Calculated properties

## W(110) clean surface, reaction AlMe2* → AlMe* + Me* (further dissociation; following AlMe3 → AlMe2* + Me*; the grafted Al is bonded to four W of the surface), 1.13 nm² surface cell
r2SCAN+rVV10 results
net Bader charge of the reacting W atom at the saddle point: 0.03 e
net Bader charge of the reacting Al atom at the saddle point: 1.74 e
net Bader charge of the reacting C atom at the saddle point: -0.71 e